Relaxed structures from a DFT study of an adlayer of atomic N on Rh(100)

They can include metastable forms and reference structures, such as a clean host or a free molecule. Learned potentials proposed many of the starting structures, and made any amorphous part.

A slab (N12Rh80), relaxed in rev-vdW-DF2 with the first 48 atoms held:
92
Lattice="10.7803 0 0 0 10.7803 0 0 0 22.5" pbc="T T F"
Rh 0 0 6
Rh 2.695 0 6
Rh 5.39 0 6
Rh 8.085 0 6
Rh 0 2.695 6
Rh 2.695 2.695 6
Rh 5.39 2.695 6
Rh 8.085 2.695 6
Rh 0 5.39 6
Rh 2.695 5.39 6
Rh 5.39 5.39 6
Rh 8.085 5.39 6
Rh 0 8.085 6
Rh 2.695 8.085 6
Rh 5.39 8.085 6
Rh 8.085 8.085 6
Rh 1.347 1.347 7.906
Rh 4.043 1.347 7.906
Rh 6.738 1.347 7.906
Rh 9.433 1.347 7.906
Rh 1.347 4.043 7.906
Rh 4.043 4.043 7.906
Rh 6.738 4.043 7.906
Rh 9.433 4.043 7.906
Rh 1.347 6.738 7.906
Rh 4.043 6.738 7.906
Rh 6.738 6.738 7.906
Rh 9.433 6.738 7.906
Rh 1.347 9.433 7.906
Rh 4.043 9.433 7.906
Rh 6.738 9.433 7.906
Rh 9.433 9.433 7.906
Rh 0 0 9.811
Rh 2.695 0 9.811
Rh 5.39 0 9.811
Rh 8.085 0 9.811
Rh 0 2.695 9.811
Rh 2.695 2.695 9.811
Rh 5.39 2.695 9.811
Rh 8.085 2.695 9.811
Rh 0 5.39 9.811
Rh 2.695 5.39 9.811
Rh 5.39 5.39 9.811
Rh 8.085 5.39 9.811
Rh 0 8.085 9.811
Rh 2.695 8.085 9.811
Rh 5.39 8.085 9.811
Rh 8.085 8.085 9.811
Rh 1.327 1.301 11.691
Rh 4.043 1.361 11.7
Rh 6.745 1.368 11.691
Rh 9.409 1.362 11.694
Rh 1.351 4.025 11.714
Rh 4.091 4.006 11.656
Rh 6.773 4.067 11.701
Rh 9.401 4.075 11.688
Rh 4.063 6.691 11.691
Rh 1.348 6.751 11.7
Rh 6.761 6.752 11.694
Rh 9.425 6.758 11.691
Rh 1.299 9.396 11.656
Rh 4.04 9.415 11.715
Rh 6.769 9.465 11.687
Rh 9.397 9.457 11.701
Rh 10.612 2.745 13.714
N 1.374 3.958 13.71
Rh 2.932 5.147 13.681
Rh 5.559 8.136 13.714
N 4.016 9.347 13.71
Rh 2.457 10.537 13.682
Rh 10.619 0.132 13.809
Rh 5.512 2.843 13.77
Rh 5.55 5.522 13.809
Rh 10.658 8.233 13.77
Rh 5.254 0.188 13.929
Rh 2.609 2.314 13.917
Rh 0.137 5.579 13.93
Rh 2.782 7.704 13.917
Rh 8.019 1.394 14.063
Rh 8.151 6.784 14.064
Rh 8.175 4.098 14.164
Rh 7.995 9.488 14.164
N 4.283 1.735 14.639
N 1.107 7.126 14.639
N 1.366 0.923 14.696
N 4.023 6.312 14.697
N 6.389 4.162 14.811
N 9.78 9.552 14.811
N 6.91 0.139 14.9
N 9.152 2.601 14.939
N 9.261 5.529 14.901
N 7.018 7.991 14.94

A slab (N12Rh80), relaxed in rev-vdW-DF2 with the first 48 atoms held:
92
Lattice="10.7803 0 0 0 10.7803 0 0 0 22.5" pbc="T T F"
Rh 0 0 6
Rh 2.695 0 6
Rh 5.39 0 6
Rh 8.085 0 6
Rh 0 2.695 6
Rh 2.695 2.695 6
Rh 5.39 2.695 6
Rh 8.085 2.695 6
Rh 0 5.39 6
Rh 2.695 5.39 6
Rh 5.39 5.39 6
Rh 8.085 5.39 6
Rh 0 8.085 6
Rh 2.695 8.085 6
Rh 5.39 8.085 6
Rh 8.085 8.085 6
Rh 1.347 1.347 7.906
Rh 4.043 1.347 7.906
Rh 6.738 1.347 7.906
Rh 9.433 1.347 7.906
Rh 1.347 4.043 7.906
Rh 4.043 4.043 7.906
Rh 6.738 4.043 7.906
Rh 9.433 4.043 7.906
Rh 1.347 6.738 7.906
Rh 4.043 6.738 7.906
Rh 6.738 6.738 7.906
Rh 9.433 6.738 7.906
Rh 1.347 9.433 7.906
Rh 4.043 9.433 7.906
Rh 6.738 9.433 7.906
Rh 9.433 9.433 7.906
Rh 0 0 9.811
Rh 2.695 0 9.811
Rh 5.39 0 9.811
Rh 8.085 0 9.811
Rh 0 2.695 9.811
Rh 2.695 2.695 9.811
Rh 5.39 2.695 9.811
Rh 8.085 2.695 9.811
Rh 0 5.39 9.811
Rh 2.695 5.39 9.811
Rh 5.39 5.39 9.811
Rh 8.085 5.39 9.811
Rh 0 8.085 9.811
Rh 2.695 8.085 9.811
Rh 5.39 8.085 9.811
Rh 8.085 8.085 9.811
Rh 4.068 4.036 11.647
Rh 9.469 4.008 11.605
Rh 1.355 6.761 11.623
Rh 6.73 6.764 11.622
Rh 1.306 1.334 11.717
Rh 6.718 1.295 11.74
Rh 3.998 1.376 11.666
Rh 9.435 1.359 11.685
Rh 4.057 6.746 11.707
Rh 1.295 9.421 11.667
Rh 6.699 9.391 11.674
Rh 6.774 4.04 11.774
Rh 1.374 4.09 11.776
Rh 9.455 6.742 11.765
Rh 4.004 9.455 11.811
Rh 9.415 9.459 11.777
N 6.39 1.12 13.641
N 9.078 9.559 13.645
Rh 5.667 5.649 13.725
N 9.48 6.723 13.718
N 3.49 9.526 13.709
Rh 2.603 2.561 13.794
Rh 10.619 2.99 13.792
N 6.825 4.08 13.808
N 1.436 4.169 13.788
Rh 8.521 5.055 13.779
Rh 3.094 5.33 13.781
Rh 2.334 7.911 13.763
Rh 5.228 2.874 13.892
Rh 7.791 7.736 13.882
Rh 1.892 10.739 13.937
Rh 7.953 2.328 14.03
Rh 0.407 5.869 14.127
Rh 4.561 0.347 14.161
Rh 5.034 8.229 14.169
Rh 7.252 10.259 14.183
Rh 9.99 0.465 14.265
Rh 10.699 8.756 14.646
N 4.31 6.455 14.757
N 3.92 1.984 15.014
N 9.529 2.159 15.075
N 1.146 7.36 15.117
N 6.646 8.648 15.086
N 0.678 10.4 15.273

A slab (N12Rh80), relaxed in rev-vdW-DF2 with the first 48 atoms held:
92
Lattice="10.7803 0 0 0 10.7803 0 0 0 22.5" pbc="T T F"
Rh 0 0 6
Rh 2.695 0 6
Rh 5.39 0 6
Rh 8.085 0 6
Rh 0 2.695 6
Rh 2.695 2.695 6
Rh 5.39 2.695 6
Rh 8.085 2.695 6
Rh 0 5.39 6
Rh 2.695 5.39 6
Rh 5.39 5.39 6
Rh 8.085 5.39 6
Rh 0 8.085 6
Rh 2.695 8.085 6
Rh 5.39 8.085 6
Rh 8.085 8.085 6
Rh 1.347 1.347 7.906
Rh 4.043 1.347 7.906
Rh 6.738 1.347 7.906
Rh 9.433 1.347 7.906
Rh 1.347 4.043 7.906
Rh 4.043 4.043 7.906
Rh 6.738 4.043 7.906
Rh 9.433 4.043 7.906
Rh 1.347 6.738 7.906
Rh 4.043 6.738 7.906
Rh 6.738 6.738 7.906
Rh 9.433 6.738 7.906
Rh 1.347 9.433 7.906
Rh 4.043 9.433 7.906
Rh 6.738 9.433 7.906
Rh 9.433 9.433 7.906
Rh 0 0 9.811
Rh 2.695 0 9.811
Rh 5.39 0 9.811
Rh 8.085 0 9.811
Rh 0 2.695 9.811
Rh 2.695 2.695 9.811
Rh 5.39 2.695 9.811
Rh 8.085 2.695 9.811
Rh 0 5.39 9.811
Rh 2.695 5.39 9.811
Rh 5.39 5.39 9.811
Rh 8.085 5.39 9.811
Rh 0 8.085 9.811
Rh 2.695 8.085 9.811
Rh 5.39 8.085 9.811
Rh 8.085 8.085 9.811
Rh 4.056 4.046 11.588
Rh 9.445 4.034 11.584
Rh 1.337 9.436 11.571
Rh 6.733 9.437 11.62
Rh 1.401 1.312 11.722
Rh 6.768 1.306 11.74
Rh 4.092 1.379 11.741
Rh 9.486 1.367 11.711
Rh 6.732 4.027 11.746
Rh 4 6.707 11.717
Rh 9.392 6.703 11.732
Rh 1.304 6.765 11.729
Rh 6.675 6.787 11.72
Rh 1.359 4.041 11.76
Rh 4.043 9.444 11.763
Rh 9.431 9.414 11.761
Rh 8.396 2.91 13.667
Rh 3.031 3.027 13.709
Rh 5.128 5.093 13.724
Rh 10.483 5.068 13.741
Rh 2.296 8.409 13.71
N 3.897 9.501 13.715
Rh 0.308 10.456 13.712
N 6.717 3.958 13.782
N 1.367 4.055 13.789
Rh 7.885 5.599 13.767
Rh 7.735 8.254 13.777
N 9.408 9.35 13.757
Rh 8.414 0.325 14.048
Rh 5.707 2.167 14.139
Rh 0.341 2.276 14.066
Rh 2.385 5.802 14.113
Rh 5.78 10.215 14.072
Rh 3.056 0.459 14.152
Rh 10.417 7.65 14.157
Rh 4.907 7.658 14.168
N 9.42 1.88 14.824
N 9.351 6.123 14.84
N 1.311 0.737 14.873
N 6.796 0.764 14.946
N 4 2 14.939
N 4.098 6.092 14.935
N 1.367 7.311 14.914
N 6.365 8.529 15.004

A slab (N14Rh80), relaxed in rev-vdW-DF2 with the first 48 atoms held:
94
Lattice="10.7803 0 0 0 10.7803 0 0 0 22.5" pbc="T T F"
Rh 0 0 6
Rh 2.695 0 6
Rh 5.39 0 6
Rh 8.085 0 6
Rh 0 2.695 6
Rh 2.695 2.695 6
Rh 5.39 2.695 6
Rh 8.085 2.695 6
Rh 0 5.39 6
Rh 2.695 5.39 6
Rh 5.39 5.39 6
Rh 8.085 5.39 6
Rh 0 8.085 6
Rh 2.695 8.085 6
Rh 5.39 8.085 6
Rh 8.085 8.085 6
Rh 1.347 1.347 7.906
Rh 4.043 1.347 7.906
Rh 6.738 1.347 7.906
Rh 9.433 1.347 7.906
Rh 1.347 4.043 7.906
Rh 4.043 4.043 7.906
Rh 6.738 4.043 7.906
Rh 9.433 4.043 7.906
Rh 1.347 6.738 7.906
Rh 4.043 6.738 7.906
Rh 6.738 6.738 7.906
Rh 9.433 6.738 7.906
Rh 1.347 9.433 7.906
Rh 4.043 9.433 7.906
Rh 6.738 9.433 7.906
Rh 9.433 9.433 7.906
Rh 0 0 9.811
Rh 2.695 0 9.811
Rh 5.39 0 9.811
Rh 8.085 0 9.811
Rh 0 2.695 9.811
Rh 2.695 2.695 9.811
Rh 5.39 2.695 9.811
Rh 8.085 2.695 9.811
Rh 0 5.39 9.811
Rh 2.695 5.39 9.811
Rh 5.39 5.39 9.811
Rh 8.085 5.39 9.811
Rh 0 8.085 9.811
Rh 2.695 8.085 9.811
Rh 5.39 8.085 9.811
Rh 8.085 8.085 9.811
Rh 9.432 3.998 11.639
Rh 1.371 6.769 11.636
Rh 4.044 1.336 11.684
Rh 1.366 1.37 11.663
Rh 6.742 1.355 11.699
Rh 9.413 1.388 11.701
Rh 3.998 4.032 11.701
Rh 4.02 6.738 11.677
Rh 6.721 6.743 11.717
Rh 1.409 9.443 11.702
Rh 6.747 9.456 11.747
Rh 9.375 9.487 11.739
Rh 6.793 4.034 11.775
Rh 1.349 4.082 11.807
Rh 9.411 6.767 11.765
Rh 4.016 9.412 11.797
N 0.012 9.988 12.991
N 5.361 4.243 13.112
N 5.405 9.692 13.203
Rh 0.01 2.592 13.738
N 9.426 6.973 13.695
Rh 2.722 2.556 13.779
N 1.402 3.945 13.821
Rh 9.531 5.089 13.946
Rh 5.377 7.859 13.918
Rh 0.088 8.237 13.892
Rh 5.381 2.494 13.964
Rh 3.997 5.433 14.004
Rh 8.05 8.341 14.011
Rh 1.406 0.098 14.066
Rh 8.089 2.642 14.092
Rh 1.331 5.877 14.058
Rh 4.05 0.051 14.207
Rh 6.798 0.116 14.169
Rh 6.781 5.345 14.183
Rh 9.49 0.063 14.261
Rh 2.736 8.332 14.372
N 6.861 7.078 14.872
N 3.897 1.805 15.029
N 9.636 1.825 14.995
N 8.198 4.377 15.017
N 3.963 6.998 14.996
N 6.735 1.756 15.15
N 8.108 9.886 15.15
N 1.205 7.326 15.219
N 2.594 10.052 15.233

A slab (N14Rh80), relaxed in rev-vdW-DF2 with the first 48 atoms held:
94
Lattice="10.7803 0 0 0 10.7803 0 0 0 22.5" pbc="T T F"
Rh 0 0 6
Rh 2.695 0 6
Rh 5.39 0 6
Rh 8.085 0 6
Rh 0 2.695 6
Rh 2.695 2.695 6
Rh 5.39 2.695 6
Rh 8.085 2.695 6
Rh 0 5.39 6
Rh 2.695 5.39 6
Rh 5.39 5.39 6
Rh 8.085 5.39 6
Rh 0 8.085 6
Rh 2.695 8.085 6
Rh 5.39 8.085 6
Rh 8.085 8.085 6
Rh 1.347 1.347 7.906
Rh 4.043 1.347 7.906
Rh 6.738 1.347 7.906
Rh 9.433 1.347 7.906
Rh 1.347 4.043 7.906
Rh 4.043 4.043 7.906
Rh 6.738 4.043 7.906
Rh 9.433 4.043 7.906
Rh 1.347 6.738 7.906
Rh 4.043 6.738 7.906
Rh 6.738 6.738 7.906
Rh 9.433 6.738 7.906
Rh 1.347 9.433 7.906
Rh 4.043 9.433 7.906
Rh 6.738 9.433 7.906
Rh 9.433 9.433 7.906
Rh 0 0 9.811
Rh 2.695 0 9.811
Rh 5.39 0 9.811
Rh 8.085 0 9.811
Rh 0 2.695 9.811
Rh 2.695 2.695 9.811
Rh 5.39 2.695 9.811
Rh 8.085 2.695 9.811
Rh 0 5.39 9.811
Rh 2.695 5.39 9.811
Rh 5.39 5.39 9.811
Rh 8.085 5.39 9.811
Rh 0 8.085 9.811
Rh 2.695 8.085 9.811
Rh 5.39 8.085 9.811
Rh 8.085 8.085 9.811
Rh 4.011 4.015 11.636
Rh 1.335 6.748 11.647
Rh 1.383 1.366 11.659
Rh 4.042 1.373 11.702
Rh 6.764 1.352 11.704
Rh 9.42 1.37 11.71
Rh 9.403 3.999 11.668
Rh 3.999 6.735 11.741
Rh 6.737 6.745 11.671
Rh 9.416 6.74 11.71
Rh 1.411 9.431 11.705
Rh 1.319 4.091 11.777
Rh 6.731 4.058 11.779
Rh 4.024 9.449 11.79
Rh 6.761 9.445 11.774
Rh 9.4 9.462 11.756
N 0.036 9.832 13.07
N 5.397 9.707 13.207
N 6.074 4.324 13.546
N 3.625 6.843 13.646
N 9.355 6.888 13.622
Rh 0.116 2.45 13.732
Rh 2.705 2.834 13.761
N 1.111 4.151 13.765
Rh 5.433 2.511 13.895
Rh 5.367 7.867 13.938
Rh 1.424 0.109 14.034
Rh 4.431 5.129 14.013
Rh 9.966 5.054 14.012
Rh 0.072 8.073 13.951
Rh 8.053 8.304 14.119
Rh 4.078 0.133 14.181
Rh 6.82 0.075 14.2
Rh 8.258 2.597 14.152
Rh 7.253 5.714 14.204
Rh 1.814 5.979 14.195
Rh 9.523 10.747 14.295
Rh 2.687 8.507 14.481
N 3.89 1.946 14.893
N 8.471 4.363 14.918
N 9.731 1.735 15.023
N 6.779 1.796 15.066
N 6.715 7.295 15.154
N 8.101 9.91 15.235
N 1.289 7.441 15.307
N 2.632 10.264 15.289

A slab (N14Rh80), relaxed in rev-vdW-DF2 with the first 48 atoms held:
94
Lattice="10.7803 0 0 0 10.7803 0 0 0 22.5" pbc="T T F"
Rh 0 0 6
Rh 2.695 0 6
Rh 5.39 0 6
Rh 8.085 0 6
Rh 0 2.695 6
Rh 2.695 2.695 6
Rh 5.39 2.695 6
Rh 8.085 2.695 6
Rh 0 5.39 6
Rh 2.695 5.39 6
Rh 5.39 5.39 6
Rh 8.085 5.39 6
Rh 0 8.085 6
Rh 2.695 8.085 6
Rh 5.39 8.085 6
Rh 8.085 8.085 6
Rh 1.347 1.347 7.906
Rh 4.043 1.347 7.906
Rh 6.738 1.347 7.906
Rh 9.433 1.347 7.906
Rh 1.347 4.043 7.906
Rh 4.043 4.043 7.906
Rh 6.738 4.043 7.906
Rh 9.433 4.043 7.906
Rh 1.347 6.738 7.906
Rh 4.043 6.738 7.906
Rh 6.738 6.738 7.906
Rh 9.433 6.738 7.906
Rh 1.347 9.433 7.906
Rh 4.043 9.433 7.906
Rh 6.738 9.433 7.906
Rh 9.433 9.433 7.906
Rh 0 0 9.811
Rh 2.695 0 9.811
Rh 5.39 0 9.811
Rh 8.085 0 9.811
Rh 0 2.695 9.811
Rh 2.695 2.695 9.811
Rh 5.39 2.695 9.811
Rh 8.085 2.695 9.811
Rh 0 5.39 9.811
Rh 2.695 5.39 9.811
Rh 5.39 5.39 9.811
Rh 8.085 5.39 9.811
Rh 0 8.085 9.811
Rh 2.695 8.085 9.811
Rh 5.39 8.085 9.811
Rh 8.085 8.085 9.811
Rh 3.995 4.029 11.594
Rh 1.388 1.327 11.693
Rh 6.79 1.349 11.734
Rh 4.036 1.366 11.689
Rh 9.473 1.364 11.675
Rh 9.404 4.011 11.676
Rh 1.325 4.102 11.736
Rh 4.003 6.719 11.713
Rh 1.36 6.773 11.654
Rh 6.703 6.754 11.697
Rh 9.399 6.756 11.675
Rh 1.396 9.421 11.653
Rh 6.783 9.399 11.664
Rh 6.734 4.065 11.782
Rh 4.096 9.45 11.809
Rh 9.461 9.476 11.815
N 7.247 1.565 13.593
N 9.212 6.964 13.56
N 6.602 4.112 13.719
N 1.263 4.217 13.717
Rh 4.934 5.112 13.717
N 4.578 9.602 13.686
N 9.99 9.628 13.659
Rh 0.133 2.527 13.755
Rh 2.802 2.975 13.772
Rh 5.466 2.44 13.903
Rh 10.3 5.255 13.899
Rh 0.17 7.877 13.878
Rh 0.817 10.731 13.92
Rh 5.247 7.75 14.049
Rh 6.269 10.588 14.017
Rh 2.325 5.994 14.082
Rh 7.528 5.854 14.227
Rh 2.685 8.691 14.186
Rh 3.525 0.461 14.323
Rh 8.979 0.478 14.258
Rh 7.983 8.506 14.28
Rh 8.411 3.143 14.46
N 4.08 6.322 14.825
N 3.945 2.188 15.041
N 1.531 7.472 15.105
N 9.783 1.992 15.161
N 8.94 4.838 15.162
N 6.747 7.351 15.158
N 7.649 10.144 15.229
N 2.085 10.313 15.185

A slab (N14Rh80), relaxed in rev-vdW-DF2 with the first 48 atoms held:
94
Lattice="10.7803 0 0 0 10.7803 0 0 0 22.5" pbc="T T F"
Rh 0 0 6
Rh 2.695 0 6
Rh 5.39 0 6
Rh 8.085 0 6
Rh 0 2.695 6
Rh 2.695 2.695 6
Rh 5.39 2.695 6
Rh 8.085 2.695 6
Rh 0 5.39 6
Rh 2.695 5.39 6
Rh 5.39 5.39 6
Rh 8.085 5.39 6
Rh 0 8.085 6
Rh 2.695 8.085 6
Rh 5.39 8.085 6
Rh 8.085 8.085 6
Rh 1.347 1.347 7.906
Rh 4.043 1.347 7.906
Rh 6.738 1.347 7.906
Rh 9.433 1.347 7.906
Rh 1.347 4.043 7.906
Rh 4.043 4.043 7.906
Rh 6.738 4.043 7.906
Rh 9.433 4.043 7.906
Rh 1.347 6.738 7.906
Rh 4.043 6.738 7.906
Rh 6.738 6.738 7.906
Rh 9.433 6.738 7.906
Rh 1.347 9.433 7.906
Rh 4.043 9.433 7.906
Rh 6.738 9.433 7.906
Rh 9.433 9.433 7.906
Rh 0 0 9.811
Rh 2.695 0 9.811
Rh 5.39 0 9.811
Rh 8.085 0 9.811
Rh 0 2.695 9.811
Rh 2.695 2.695 9.811
Rh 5.39 2.695 9.811
Rh 8.085 2.695 9.811
Rh 0 5.39 9.811
Rh 2.695 5.39 9.811
Rh 5.39 5.39 9.811
Rh 8.085 5.39 9.811
Rh 0 8.085 9.811
Rh 2.695 8.085 9.811
Rh 5.39 8.085 9.811
Rh 8.085 8.085 9.811
Rh 9.417 3.996 11.643
Rh 1.373 6.771 11.63
Rh 1.377 1.37 11.674
Rh 4.037 1.365 11.709
Rh 9.397 1.359 11.663
Rh 6.828 4.026 11.712
Rh 4.012 6.756 11.686
Rh 6.736 6.762 11.714
Rh 1.422 9.447 11.726
Rh 6.754 9.443 11.668
Rh 9.379 9.478 11.698
Rh 6.722 1.341 11.752
Rh 1.311 4.073 11.819
Rh 3.944 4.068 11.761
Rh 9.437 6.739 11.765
Rh 4.089 9.448 11.764
N 5.415 4.472 12.915
N 10.708 9.895 13.041
Rh 10.643 2.433 13.703
N 0.829 4.135 13.742
N 9.419 6.849 13.694
N 4.495 9.692 13.656
Rh 5.446 7.912 13.854
Rh 0.035 8.165 13.923
Rh 8.082 8.276 13.866
Rh 1.286 0.102 14.036
Rh 5.205 2.811 13.977
Rh 9.716 4.972 14.048
Rh 1.49 5.968 14.098
Rh 2.772 8.317 14.053
Rh 6.418 10.642 14.07
Rh 9.232 0.009 14.2
Rh 7.938 2.56 14.158
Rh 6.754 5.328 14.15
Rh 4.064 5.614 14.201
Rh 3.804 0.598 14.259
Rh 2.521 3.108 14.256
N 6.384 1.629 14.815
N 6.888 7.081 14.805
N 8.198 4.349 14.925
N 9.478 1.722 14.998
N 7.841 9.812 15.029
N 2.272 1.367 15.05
N 3.995 3.904 15.115
N 4.062 7.248 15.09
N 1.38 7.519 15.16

A slab (N16Rh80), relaxed in rev-vdW-DF2 with the first 48 atoms held:
96
Lattice="10.7803 0 0 0 10.7803 0 0 0 22.5" pbc="T T F"
Rh 0 0 6
Rh 2.695 0 6
Rh 5.39 0 6
Rh 8.085 0 6
Rh 0 2.695 6
Rh 2.695 2.695 6
Rh 5.39 2.695 6
Rh 8.085 2.695 6
Rh 0 5.39 6
Rh 2.695 5.39 6
Rh 5.39 5.39 6
Rh 8.085 5.39 6
Rh 0 8.085 6
Rh 2.695 8.085 6
Rh 5.39 8.085 6
Rh 8.085 8.085 6
Rh 1.347 1.347 7.906
Rh 4.043 1.347 7.906
Rh 6.738 1.347 7.906
Rh 9.433 1.347 7.906
Rh 1.347 4.043 7.906
Rh 4.043 4.043 7.906
Rh 6.738 4.043 7.906
Rh 9.433 4.043 7.906
Rh 1.347 6.738 7.906
Rh 4.043 6.738 7.906
Rh 6.738 6.738 7.906
Rh 9.433 6.738 7.906
Rh 1.347 9.433 7.906
Rh 4.043 9.433 7.906
Rh 6.738 9.433 7.906
Rh 9.433 9.433 7.906
Rh 0 0 9.811
Rh 2.695 0 9.811
Rh 5.39 0 9.811
Rh 8.085 0 9.811
Rh 0 2.695 9.811
Rh 2.695 2.695 9.811
Rh 5.39 2.695 9.811
Rh 8.085 2.695 9.811
Rh 0 5.39 9.811
Rh 2.695 5.39 9.811
Rh 5.39 5.39 9.811
Rh 8.085 5.39 9.811
Rh 0 8.085 9.811
Rh 2.695 8.085 9.811
Rh 5.39 8.085 9.811
Rh 8.085 8.085 9.811
Rh 9.401 6.771 11.64
Rh 1.357 1.367 11.656
Rh 4.035 1.373 11.678
Rh 9.427 1.362 11.698
Rh 1.46 4.04 11.745
Rh 9.428 4.022 11.673
Rh 1.367 6.748 11.658
Rh 4.018 6.696 11.698
Rh 6.715 6.723 11.706
Rh 3.983 9.41 11.713
Rh 6.747 1.342 11.764
Rh 4.087 4.032 11.782
Rh 6.844 4.003 11.763
Rh 1.346 9.444 11.769
Rh 6.73 9.485 11.841
Rh 9.377 9.484 11.788
N 0.002 4.329 13.046
N 5.497 3.963 13.091
N 5.262 9.537 13.154
N 10.76 9.74 13.2
N 8.953 7.006 13.469
Rh 0.033 2.608 13.942
Rh 2.763 2.745 13.888
Rh 5.327 7.729 13.869
Rh 2.535 7.944 13.913
Rh 10.606 7.92 13.886
Rh 4.005 0.151 14.014
Rh 1.381 0.251 14.051
Rh 9.192 5.192 14.055
Rh 1.174 5.501 14.074
Rh 9.412 0.16 14.2
Rh 8.093 2.708 14.219
Rh 3.788 5.411 14.181
Rh 7.86 8.459 14.215
Rh 6.528 5.248 14.257
Rh 6.663 0.28 14.582
Rh 5.355 2.653 14.646
N 2.654 9.723 14.588
N 6.751 7.03 14.927
N 1.487 1.858 15.006
N 1.146 7.134 15.02
N 3.91 7.082 15.017
N 9.535 1.811 15.138
N 3.804 3.761 15.091
N 8 4.431 15.226
N 8.106 10.008 15.266
N 4.96 0.857 15.424
N 6.945 1.962 15.557

A slab (N16Rh80), relaxed in rev-vdW-DF2 with the first 48 atoms held:
96
Lattice="10.7803 0 0 0 10.7803 0 0 0 22.5" pbc="T T F"
Rh 0 0 6
Rh 2.695 0 6
Rh 5.39 0 6
Rh 8.085 0 6
Rh 0 2.695 6
Rh 2.695 2.695 6
Rh 5.39 2.695 6
Rh 8.085 2.695 6
Rh 0 5.39 6
Rh 2.695 5.39 6
Rh 5.39 5.39 6
Rh 8.085 5.39 6
Rh 0 8.085 6
Rh 2.695 8.085 6
Rh 5.39 8.085 6
Rh 8.085 8.085 6
Rh 1.347 1.347 7.906
Rh 4.043 1.347 7.906
Rh 6.738 1.347 7.906
Rh 9.433 1.347 7.906
Rh 1.347 4.043 7.906
Rh 4.043 4.043 7.906
Rh 6.738 4.043 7.906
Rh 9.433 4.043 7.906
Rh 1.347 6.738 7.906
Rh 4.043 6.738 7.906
Rh 6.738 6.738 7.906
Rh 9.433 6.738 7.906
Rh 1.347 9.433 7.906
Rh 4.043 9.433 7.906
Rh 6.738 9.433 7.906
Rh 9.433 9.433 7.906
Rh 0 0 9.811
Rh 2.695 0 9.811
Rh 5.39 0 9.811
Rh 8.085 0 9.811
Rh 0 2.695 9.811
Rh 2.695 2.695 9.811
Rh 5.39 2.695 9.811
Rh 8.085 2.695 9.811
Rh 0 5.39 9.811
Rh 2.695 5.39 9.811
Rh 5.39 5.39 9.811
Rh 8.085 5.39 9.811
Rh 0 8.085 9.811
Rh 2.695 8.085 9.811
Rh 5.39 8.085 9.811
Rh 8.085 8.085 9.811
Rh 4.035 1.34 11.671
Rh 6.742 1.349 11.685
Rh 1.362 1.372 11.698
Rh 9.407 1.366 11.698
Rh 4.01 4.033 11.734
Rh 9.419 4.036 11.743
Rh 4.032 6.74 11.672
Rh 6.726 6.735 11.685
Rh 9.413 6.741 11.729
Rh 1.377 6.754 11.656
Rh 1.414 9.449 11.733
Rh 9.381 9.472 11.706
Rh 6.808 4.037 11.774
Rh 1.415 4.059 11.751
Rh 4.02 9.416 11.812
Rh 6.745 9.45 11.772
N 10.768 9.897 13.017
N 0.05 4.159 13.122
N 5.38 4.351 13.078
N 5.38 9.626 13.227
N 9.438 6.723 13.67
Rh 0.018 8.104 13.806
Rh 8.086 8.16 13.822
Rh 10.714 2.39 13.945
Rh 5.349 2.589 13.91
Rh 5.448 7.78 13.884
Rh 2.634 2.633 14.002
Rh 4.019 0.185 14.1
Rh 6.709 0.171 14.133
Rh 3.974 5.46 14.118
Rh 1.253 5.642 14.092
Rh 2.702 8.03 14.142
Rh 1.355 0.037 14.184
Rh 8.012 2.591 14.169
Rh 9.376 10.759 14.21
Rh 9.386 4.903 14.304
Rh 6.728 5.251 14.289
N 2.521 4.399 14.722
N 6.888 7.033 14.881
N 7.938 9.727 14.929
N 2.786 9.772 14.899
N 9.382 1.618 15.143
N 1.314 1.706 15.096
N 4.013 1.8 15.079
N 4.085 7.091 15.086
N 1.182 7.246 15.099
N 6.588 1.72 15.178
N 7.967 4.246 15.313
